| Compound | Case | Functional | Remark | Result |
|---|---|---|---|---|
| Mg/Zr co-substituted wurtzite-type AlN with cation fractions x_Mg = 25% and x_Zr = 25% and the dopants segregated into completely filled [0001] columns | stress: 0, cell: Al$_{24}$Mg$_{12}$Zr$_{12}$N$_{48}$, polarization switching: homogeneous, path: via layered hexagonal | LDA | not checked against measurements | switching barrier 35.7 meV per formula unit; energy of the reversed state relative to the start, with the dopants left in place -1.8 meV per formula unit; spontaneous polarization (half the charge switched along c) 89.8 μC/cm² |
| AlN (wurtzite), Ca content 8.33% and Hf content 8.33% of cation sites | (0001) film with ε$_{xx}$ = ε$_{yy}$ = +2% in the film plane, one Al$_{40}$Ca$_{4}$Hf$_{4}$N$_{48}$ SQS supercell, all dipoles reversed together via the layered hexagonal structure | PBEsol | not checked against measurements | switching barrier 197.6 meV per formula unit; energy of the reversed state relative to the start, with the dopants left in place 11.5 meV per formula unit; spontaneous polarization (half the charge switched along c) 109.7 μC/cm² |
| polar orthorhombic (Pca21) Hf0.5Zr0.5O2 with Lu on 6.25% of the cation sites and compensating vacancies on 1.56% of the O sites | (111) film at 0% biaxial strain, one quasi-random Hf15Zr15Lu2O63 cell, lowest unconstrained path found for polarization reversal in 32 formula units | r²SCAN | not checked against measurements; its saddle is one of uniform reversal | switching barrier 43.1 meV per formula unit |
| Er-doped polar orthorhombic ZrO$_{2}$ (Pca2₁) with Er on 6.25% of cation sites and charge-compensating vacancies on 1.56% of O sites | ε = 0% (biaxial), (111) film, Zr$_{30}$Er$_{2}$O$_{63}$ SQS supercell, uniform P reversal, oxygen moving across the cation planes via a Pbcm structure | HSE06 on r2SCAN+rVV10 geometries | not checked against measurements | switching barrier 165.4 meV per formula unit |
| polar orthorhombic HfO$_{2}$ (space group Pca2_1) with 6.25% of the cations replaced by Y and 3.12% by W | stress-free, single Hf$_{29}$Y$_{2}$WO$_{64}$ special quasirandom structure, collective polarization reversal through the Pbcm intermediate with oxygen crossing the cation planes | r2SCAN+rVV10 | not checked against measurements | switching barrier 162.6 meV per formula unit; energy of the reversed state relative to the start, with the dopants left in place 0.9 meV per formula unit; spontaneous polarization (half the charge switched along c) 68.0 μC/cm² |
| wurtzite Al$_{0.75}$Sc$_{0.25}$N co-doped with Be on 2.08% of cation sites and O on 2.08% of anion sites | zero pressure, single Al$_{35}$Sc$_{12}$BeN$_{47}$O SQS realization, uniform (no nucleation or domain walls) switching through the layered hexagonal structure | r²SCAN | not checked against measurements | switching barrier 130.2 meV per formula unit; energy of the reversed state relative to the start, with the dopants left in place 5.3 meV per formula unit; spontaneous polarization (half the charge switched along c) 116.2 μC/cm² |
| polar orthorhombic (Pca21) Hf0.5Zr0.5O2 with N on 1.56% of the anion sites and F on 1.56% of the anion sites | stress-free, one quasi-random Hf16Zr16O62NF cell, uniform polarization reversal with oxygen crossing the cation planes, through Pbcm | PBEsol | not checked against measurements | switching barrier 148.0 meV per formula unit; energy of the reversed state relative to the start, with the dopants left in place 2.4 meV per formula unit; spontaneous polarization (half the charge switched along c) 66.3 μC/cm² |
| Gd-doped polar orthorhombic HfO$_{2}$ (Pca2₁) with Gd on 6.25% of cation sites and charge-compensating vacancies on 1.56% of O sites | ε = -2% (biaxial), (001) film, Hf$_{30}$Gd$_{2}$O$_{63}$ SQS supercell, uniform P reversal, oxygen moving across the cation planes via a Pbcm structure | LDA | not checked against measurements | switching barrier 136.7 meV per formula unit; energy of the reversed state relative to the start, with the dopants left in place 2.7 meV per formula unit; spontaneous polarization (half the charge switched along c) 67.0 μC/cm² |
| wurtzite-type GaN with antimony substituted on 16.7% of the cation sites | fully relaxed, one Ga$_{40}$Sb$_{8}$N$_{48}$ SQS, lowest unconstrained polarization switching pathway found for 48 f.u. | LDA | not checked against measurements; may not be the barrier out of the starting state; the saddle is unconfirmed | switching barrier 65.2 meV per formula unit |
| Ca-doped polar orthorhombic HfO$_{2}$ (Pca2₁) with Ca on 6.25% of cation sites and charge-compensating vacancies on 3.12% of O sites | (111) film, -2% biaxial strain, one Hf$_{30}$Ca$_{2}$O$_{62}$ SQS, lowest-barrier unconstrained switching path found, 32 f.u. | r2SCAN+rVV10 | not checked against measurements | switching barrier 26.2 meV per formula unit |
| polar orthorhombic (Pca21) ZrO2 with uncompensated vacancies on 3.12% of the O sites | (001) film at 0% biaxial strain, Zr32O62 cell, uniform polarization reversal with the polar and spacer layers swapping roles | HSE06 on r2SCAN+rVV10 geometries | not checked against measurements | switching barrier 42.9 meV per formula unit |
| wurtzite Zn$_{0.67}$Mg$_{0.33}$O:Ga with 8.33% cation-site substitution and 4.17% of cation sites vacant for charge compensation | zero pressure, single Zn$_{26}$Mg$_{16}$Ga$_{4}$O$_{48}$ SQS realization, uniform (no nucleation or domain walls) switching through the layered hexagonal structure | HSE06 on r2SCAN+rVV10 geometries | not checked against measurements | switching barrier 38.1 meV per formula unit |
| Li-doped wurtzite ZnO with 4.17% cation substitution and compensating O vacancies on 2.08% of O sites | zero pressure, single Zn$_{46}$Li$_{2}$O$_{47}$ SQS realization, uniform (no nucleation or domain walls) switching through the layered hexagonal structure | LDA | not checked against measurements | switching barrier 102.2 meV per formula unit; energy of the reversed state relative to the start, with the dopants left in place 0.4 meV per formula unit; spontaneous polarization (half the charge switched along c) 85.2 μC/cm² |
| wurtzite GaN with Mg on 12.5% of the cation sites and Mo on 4.17% of the cation sites | stress-free, one quasi-random Ga40Mg6Mo2N48 cell, uniform polarization reversal through the layered hexagonal structure | r²SCAN | not checked against measurements | switching barrier 339.8 meV per formula unit; energy of the reversed state relative to the start, with the dopants left in place 6.0 meV per formula unit; spontaneous polarization (half the charge switched along c) 129.4 μC/cm² |
| polar orthorhombic HfO$_{2}$ (space group Pca2_1) with 3.12% of the cations replaced by Ca and 6.25% by Ta | fully relaxed, one Hf$_{29}$Ta$_{2}$CaO$_{64}$ SQS, lowest unconstrained polarization switching pathway found for 32 f.u. | r²SCAN | not checked against measurements | switching barrier 61.5 meV per formula unit |
| Mg-doped polar orthorhombic Hf$_{0.5}$Zr$_{0.5}$O$_{2}$ (Pca2₁) with Mg on 6.25% of cation sites and charge-compensating vacancies on 3.12% of O sites | (111) thin film, in-plane biaxial strain 0%, one Hf$_{15}$Zr$_{15}$Mg$_{2}$O$_{62}$ quasirandom supercell, homogeneous ferroelectric switching along the polar/spacer layer-exchange path | r2SCAN+rVV10 | not checked against measurements | switching barrier 52.7 meV per formula unit; energy of the reversed state relative to the start, with the dopants left in place 39.6 meV per formula unit; spontaneous polarization (half the charge switched along c) 44.9 μC/cm²; spontaneous polarization (normal to the film) 26.2 μC/cm² |
| wurtzite GaN with Lu on 33.3% of the cation sites | (0001) film at +2% biaxial strain, one quasi-random Ga32Lu16N48 cell, lowest unconstrained path found for polarization reversal in 48 formula units | HSE06 on r2SCAN+rVV10 geometries | not checked against measurements | switching barrier 59.6 meV per formula unit |
| polar orthorhombic (Pca21) HfO2 with Sn on 6.25% of the cation sites | (001) film at -2% biaxial strain, one quasi-random Hf30Sn2O64 cell, uniform polarization reversal with oxygen crossing the cation planes, through Pbcm | LDA | not checked against measurements | switching barrier 141.1 meV per formula unit; energy of the reversed state relative to the start, with the dopants left in place 0.2 meV per formula unit; spontaneous polarization (half the charge switched along c) 68.1 μC/cm² |
| polar orthorhombic ZrO$_{2}$ (space group Pca2_1) with 3.12% of the cations replaced by Sr and 6.25% by Nb | fully relaxed, one Zr$_{29}$Nb$_{2}$SrO$_{64}$ SQS, lowest unconstrained polarization switching pathway found for 32 f.u. | PBEsol | not checked against measurements | switching barrier 29.1 meV per formula unit |
| HfO$_{2}$:(Al,H) in the polar Pca2₁ phase, 3.12% cation-site Al and 1.56% anion-site H | fully relaxed, one Hf$_{31}$AlO$_{63}$H SQS, lowest unconstrained polarization switching pathway found for 32 f.u. | PBEsol | not checked against measurements | switching barrier 63.4 meV per formula unit |
| polar orthorhombic ZrO$_{2}$ (space group Pca2_1) with 6.25% of the cations replaced by Y and 6.25% by V | 0 GPa, one Zr$_{28}$Y$_{2}$V$_{2}$O$_{64}$ quasirandom supercell, spatially uniform +P to −P switching, tetragonal pathway | HSE06 on r2SCAN+rVV10 geometries | not checked against measurements; the path passes a structure below both polar states; probably an upper bound | switching barrier 4.5 meV per formula unit |
| C/O co-substituted wurtzite-type Al$_{0.67}$Sc$_{0.33}$N with anion fractions x_C = 2.08% and x_O = 2.08% | zero pressure, single Al$_{32}$Sc$_{16}$CN$_{46}$O SQS realization, uniform (no nucleation or domain walls) switching through the layered hexagonal structure | PBEsol | not checked against measurements | switching barrier 52.7 meV per formula unit; energy of the reversed state relative to the start, with the dopants left in place 8.8 meV per formula unit; spontaneous polarization (half the charge switched along c) 104.8 μC/cm² |
| 6.25 cat% Y-doped polar orthorhombic HfO$_{2}$ (Pca21) with charge-compensating vacancies on 1.56% of the oxygen sites and dopants sequentially filling neighboring cation layers perpendicular to the c axis | σ = 0, Hf$_{30}$Y$_{2}$O$_{63}$ cell, lowest unconstrained +P → −P path found for 32 f.u. | r2SCAN+rVV10 | not checked against measurements | switching barrier 56.6 meV per formula unit |
| AlN (wurtzite), Ca content 16.7% and Sn content 16.7% of cation sites | fully relaxed, one Al$_{32}$Ca$_{8}$Sn$_{8}$N$_{48}$ SQS, lowest unconstrained polarization switching pathway found for 48 f.u. | PBEsol | not checked against measurements | switching barrier 59.0 meV per formula unit |
| polar orthorhombic HfO$_{2}$ (space group Pca2_1) with 12.5% of the cations replaced by Y and 6.25% by Mo | zero stress, single Hf$_{26}$Y$_{4}$Mo$_{2}$O$_{64}$ SQS cell, homogeneous polarization switching with polar and spacer layers interchanged | HSE06 on r2SCAN+rVV10 geometries | not checked against measurements; may be too low, as this method's own top may lie elsewhere; another path to the same state is lower | switching barrier 27.2 meV per formula unit |
| wurtzite AlN with Mg on 16.7% of the cation sites and Si on 16.7% of the cation sites | (0001) film at 0% biaxial strain, one quasi-random Al32Mg8Si8N48 cell, uniform polarization reversal through the layered hexagonal structure | r2SCAN+rVV10 | not checked against measurements | switching barrier 433.4 meV per formula unit; energy of the reversed state relative to the start, with the dopants left in place 1.0 meV per formula unit; spontaneous polarization (half the charge switched along c) 134.4 μC/cm² |
| polar orthorhombic (Pca21) Hf0.5Zr0.5O2 with Er on 6.25% of the cation sites and compensating vacancies on 1.56% of the O sites | (111) film at 0% biaxial strain, one quasi-random Hf15Zr15Er2O63 cell, uniform polarization reversal with oxygen crossing the cation planes, through Pbcm | r2SCAN+rVV10 | not checked against measurements | switching barrier 149.3 meV per formula unit; energy of the reversed state relative to the start, with the dopants left in place 3.4 meV per formula unit; spontaneous polarization (half the charge switched along c) 66.5 μC/cm²; spontaneous polarization (normal to the film) 38.7 μC/cm² |
| Al$_{0.75}$Sc$_{0.25}$N (wurtzite), Mg content 2.08% and Zr content 2.08% of cation sites | zero pressure, single Al$_{34}$Sc$_{12}$ZrMgN$_{48}$ SQS realization, uniform (no nucleation or domain walls) switching through the layered hexagonal structure | r²SCAN | not checked against measurements | switching barrier 117.9 meV per formula unit; energy of the reversed state relative to the start, with the dopants left in place 6.9 meV per formula unit; spontaneous polarization (half the charge switched along c) 115.1 μC/cm² |
| polar orthorhombic Hf$_{0.5}$Zr$_{0.5}$O$_{2}$ (space group Pca2_1) with 6.25% of the cations replaced by La and 6.25% by Ta | (001) thin film, in-plane biaxial strain -2%, one Hf$_{14}$Zr$_{14}$La$_{2}$Ta$_{2}$O$_{64}$ quasirandom supercell, homogeneous ferroelectric switching along the polar/spacer layer-exchange path | LDA | not checked against measurements | switching barrier 36.5 meV per formula unit; energy of the reversed state relative to the start, with the dopants left in place -3.7 meV per formula unit; spontaneous polarization (half the charge switched along c) 58.5 μC/cm² |
| Pca2₁ ZrO$_{2}$ | film orientation (011), biaxial strain -1%, switching mode uniform, path via Pbcm with O through the cation planes | HSE06 on r2SCAN+rVV10 geometries | not checked against measurements | switching barrier 162.4 meV per formula unit |
| Hf$_{0.5}$Zr$_{0.5}$O$_{2}$:(Ta,N) in the polar Pca2₁ phase, 12.5% cation-site Ta and 6.25% anion-site N | stress-free, single Hf$_{14}$Zr$_{14}$Ta$_{4}$O$_{60}$N$_{4}$ special quasirandom structure, collective polarization reversal through the Pbcm intermediate with oxygen crossing the cation planes | HSE06 on r2SCAN+rVV10 geometries | not checked against measurements | switching barrier 160.2 meV per formula unit |